Computed values

According to PET-OMAD-S (machine-learned potential), HfZrS4 in Cmmm has a relative energy vs. the P-4m2 polymorph of -107.3 meV atom⁻¹.
According to GGA-PBE, HfZrO4 in Cmmm (remark: doubtful: it includes the strain energy of another functional's geometry) has a relative energy vs. the P-4m2 polymorph of -11.94 meV atom⁻¹.
According to GGA-PBE, BiNbO4 in P-1 (remark: doubtful: it includes the strain energy of another functional's geometry) has a relative energy vs. the P-4m2 polymorph of -280.2 meV atom⁻¹.
According to DFT-LDA, M-YTaO4 in C2/c (remark: doubtful: it includes the strain energy of another functional's geometry) has a relative energy vs. the P-4m2 polymorph of -185.5 meV atom⁻¹.
At the GGA-PBE level, HfSnO4 in P21/c shows a relative energy vs. the P-4m2 polymorph of -61.78 meV atom⁻¹.
At the GGA-PBE level, wolframite-type ScTaO4 shows a relative energy vs. the P-4m2 polymorph of -154.4 meV atom⁻¹.
According to r²SCAN, MgZnO2 in P3m1 has a relative energy vs. the P-4m2 polymorph of -15.44 meV atom⁻¹.
According to GGA-PBEsol, GeZrO4 in Cmmm (remark: doubtful: it includes the strain energy of another functional's geometry) has a relative energy vs. the P-4m2 polymorph of -143.1 meV atom⁻¹.